Simulation summary

| compound | case | functional | remark | result |
|---|---|---|---|---|
| a-InGaZnO4 (low density, 5.24 g/cc) | O atom (neighbours Ga at 1.91 Å (which has 3 O), Zn at 1.93 Å (4 O), Zn at 2.02 Å (3 O), Zn at 2.09 Å (4 O); 2.68 Å from the defect) at an O vacancy holding one H (charge -1; as H on metal; the missing O was bonded to 1 In, 1 Ga and 1 Zn; nearest metals In at 1.5 Å, Ga at 1.7 Å, Zn at 1.9 Å, Zn at 3.4 Å and Zn at 3.4 Å) | r2SCAN ΔSCF | not checked against measurements; a learned potential made the glass; metals trap two of the electrons, and in HSE06 such forms are almost never as stable as charge +1; without the cell's charged background, about 0.2 eV higher per unit of positive charge | core-level O 1s binding-energy shift (relative to its element's mean in the defect-free film) 0.05 eV |
| a-InGaZnO (In:Ga:Zn = 2:1:2) | Zn atom (bonded to 4 O; 3.86 Å from the defect) at an O vacancy (charge 0; the missing O was bonded to 3 In and 1 Ga; nearest metals Ga at 1.6 Å, In at 1.9 Å, In at 2.4 Å, In at 2.4 Å and Ga at 3.5 Å) | r2SCAN | not checked against measurements; a learned potential made the glass; with the core hole its sign may differ | initial-state Zn 1s binding-energy shift (relative to its element's mean in the defect-free film) 0.52 eV; initial-state Zn 1s binding-energy shift (relative to the same atom without the defect) 0.27 eV |
| β-Si3N4(0001) surface with 6.0 NH2 and 6.0 NH groups per nm² | Ta atom (bonded to 5 Cl, and to N of the surface) of intact adsorbed TaCl5, adsorbed at an areal density of 0.67/nm² | r2SCAN on r2SCAN+rVV10 geometries | a bond of the surface opens | Bader charge of Ta (ground state) 2.60 e |
| a-InGaZnO (In:Ga:Zn = 4:1:1) | O atom (neighbours In at 2.11 Å (which has 6 O), In at 2.23 Å (5 O), In at 2.26 Å (6 O), In at 2.48 Å (6 O); 2.39 Å from the defect) at interstitial H (charge 0; as H on metal; nearest metals In at 2.2 Å, In at 2.6 Å, Ga at 2.6 Å, In at 2.7 Å and In at 3.0 Å) | LAK on r2SCAN geometries | a learned potential made the glass; the structure isn't a minimum in HSE06; this form is never the stable one in HSE06 | isotropic ¹⁷O hyperfine coupling -32.2 MHz; principal ¹⁷O hyperfine value (smallest in size) -6.5 MHz; principal ¹⁷O hyperfine value (middle in size) -7.0 MHz; principal ¹⁷O hyperfine value (largest in size) -83.1 MHz |